First-principles data

Within rev-vdW-DF2//r2SCAN+rVV10, the initially bare amorphous HfO2 surface at an adsorbed HF coverage of 7.5 nm⁻² (1.20 nm² slab cell) (remark: a rebuilt layer, which a real surface needn't reach; one patch of a glass that a learned potential made) is found to have a ΔV_vac relative to the unmodified surface, referenced to the bulk-like potential in the slab interior of 0.33 eV.
Within rev-vdW-DF2//r2SCAN+rVV10, Si(100)-(2×1):H (one H on each dimer atom) with 3.4 H per nm² replaced by I (1.18 nm² slab cell) (remark: r2SCAN+rVV10 missed its lab check on level shifts) is found to have a ΔV_vac relative to the unmodified surface, referenced to the bulk-like potential in the slab interior of 0.47 eV.